Calculated properties

Within r2SCAN+rVV10, the band of the N-H stretch of hydrogen-bonded NH3 bonded to Al (the higher in wavenumber of 2 such; 3 modes per cell) on AlN(0001), with NH2 on three in four of the top Al atoms and NH3 on the rest (1.0 nm² cell) (remark: the slab has an unscreened polarization field; rough for a hydrogen-bonded group) is found to have a ν_anh (Morse estimate) of 3012 cm^-1.
Within r2SCAN+rVV10, the band of the O-H stretch of weakly hydrogen-bonded OH bonded to Hf and three Mg (2 modes per cell) at the reacting site after the step O-H* + HfCl4 → O-HfCl3* + HCl on hydroxylated MgO(111), with 13.1 bridging OH per nm² (0.9 nm² surface cell) (remark: such values missed their lab check in r2SCAN+rVV10; the product may have lower forms; rough for a hydrogen-bonded group) is found to have a ν_anh (Morse estimate) of 3487 cm^-1.
Within r2SCAN+rVV10, the band of the O-H stretch of hydrogen-bonded OH bonded to two Hf (the higher in wavenumber of 2 such; one mode per cell) at the reacting site after the step O-H* + HfI4 → O-HfI3* + HI on hydroxylated monoclinic HfO2(-111), with 2.3 terminal OH and 2.3 bridging OH per nm² (1.3 nm² cell) (remark: such values missed their lab check in r2SCAN+rVV10; the product may have lower forms; rough for a hydrogen-bonded group) is found to have a ν_anh (Morse estimate) of 3329 cm^-1.
Within r2SCAN+rVV10, the band of the O-H stretch of weakly hydrogen-bonded OH bonded to Si (one mode per cell) at the reacting site before the step O-H* + InMe3 → O-InMe2* + CH4 on α-cristobalite SiO2(101) with 4.9 single silanols per nm² (1.6 nm² cell) (remark: such values missed their lab check in r2SCAN+rVV10; rough for a hydrogen-bonded group) is found to have a ν_anh (Morse estimate) of 3500 cm^-1.